DFT results

La₄LuBiV₆O₂₄ (C2, #5); r²SCAN; magnetic moment per atom: 0.00 μB/atom
MgRu₂O₆ (P4₂/mnm, #136); r²SCAN; magnetic moment per atom: 0.00 μB/atom